Task: estimate the DFT-PBEsol result for the (11-20) face of AuBa2P (space group R3m) (11.4 Å thick layer).
Answer: electron affinity 2.23 eV

Q: What does r²SCAN+D3(BJ)-ATM give for the (11-20) face of AlAu2Ca (space group R-3m) (8.9 Å thick layer)?
A: The calculated band gap is 0.00 eV.

Task: estimate the HISS result for the (010) face of GaRhY (space group Pnma) (8.5 Å thick layer).
Answer: work function 3.76 eV

Task: estimate the DFT-HSE06 result for a neutral Ru vacancy in Ru3Te8 (space group R-3) (33-atom cell).
Answer: calculated energy separation between the highest filled and lowest empty states 0.000 eV